First-principles data

At the r2SCAN+SOC level, Br(C) in niobium gallium carbide MAX phase (space group P63/mmc) (1-in-8 replacement) shows a near-Fermi-level density of states (DOS, window half-width ≈ 0.4 eV) of 0.444 states/eV per atom. According to SevenNet-l3i5 (machine-learned potential), BeP2 (space group C2/c) has a formation energy per atom of -0.36 eV/atom. At the r2SCAN meta-GGA level, a neutral Ge vacancy in V6AlGe (space group Pm-3) (32-atom cell) shows a near-Fermi-level density of states (DOS, window half-width ≈ 0.4 eV) of 1.248 states/eV per atom, a spin polarization around the Fermi energy of -9.49 %, a total spin moment per cell of 9.53 μ_B and a largest on-site spin moment of 0.440 μ_B. According to HSE06 hybrid DFT, the (001) surface of BeTl2GeTe4 (space group I-42m) (13.1 Å film) has an electron affinity of 4.29 eV. According to HSE06 hybrid DFT, rhombohedral RbScTe2 (space group R-3m) has a calculated largest gap near E_F of 1.638 eV and a calculated energy gap between occupied and unoccupied states of 1.638 eV. According to RS-DDH, a neutral C-on-Ge antisite (site 3 of 3) in Si7C2Ge5 (space group C2) (56-atom cell) has a calculated largest gap near E_F of 0.878 eV and a calculated energy gap between occupied and unoccupied states of 0.878 eV. According to SOGGA, Cu(Hg) (site 1 of 3) in monoclinic Cd5Hg3Te8 (space group Cm) (1-in-6 replacement) has a calculated energy gap between occupied and unoccupied states of 0.000 eV. According to HSE06 hybrid DFT, the (001) surface of CrNi2 (space group I4/mmm) (5.3 Å film) has a calculated band gap E_g of 0.00 eV.